First-principles data

MACE-MPA-0 (machine-learned potential) predicts that Cu3Ni2 (#12) has a minimum optical phonon frequency ω_min at the Γ point (imaginary modes negative) of 157.3 cm^-1. MACE-MPA-0+D3(BJ) (machine-learned potential) predicts that LiGaS2 (Pmn21) has a minimum optical phonon frequency ω_min at the Γ point (imaginary modes negative) of 76.04 cm^-1. MEAM (force field) predicts that L10 NiPd has a minimum optical phonon frequency ω_min at the Γ point (imaginary modes negative) of 172.2 cm^-1. DFT-PBEsol predicts that ordered NiGe0.5Si0.5 (#31) has a minimum optical phonon frequency ω_min at the Γ point (imaginary modes negative) of 125.8 cm^-1. PET-OMat-S (machine-learned potential) predicts that PbCdSeTe (R3m) has a minimum optical phonon frequency ω_min at the Γ point (imaginary modes negative) of 43.62 cm^-1. SevenNet-l3i5 (machine-learned potential) gives AlGaInP3 (#44) a minimum optical phonon frequency ω_min at the Γ point (imaginary modes negative) of 81.60 cm^-1. SevenNet-l3i5 (machine-learned potential) gives CoIrSi2 (#4) a minimum optical phonon frequency ω_min at the Γ point (imaginary modes negative) of 62.58 cm^-1. MACE-MPA-0 (machine-learned potential) gives Ge2Si4TaW2 (#8) a minimum optical phonon frequency ω_min at the Γ point (imaginary modes negative) of 124.7 cm^-1. EAM (force field) predicts that AgAlCu (#156) has a minimum optical phonon frequency ω_min at the Γ point (imaginary modes negative) of 77.65 cm^-1. PET-OMat-S (machine-learned potential) predicts that AlN2Ti (#156) has a minimum optical phonon frequency ω_min at the Γ point (imaginary modes negative) of 200.3 cm^-1. DFT-PBE gives CaLiMg2 (#123) a minimum optical phonon frequency ω_min at the Γ point (imaginary modes negative) of 143.2 cm^-1. DFT-PBE gives WCu5 (P6322) a minimum optical phonon frequency ω_min at the Γ point (imaginary modes negative) of 51.13 cm^-1.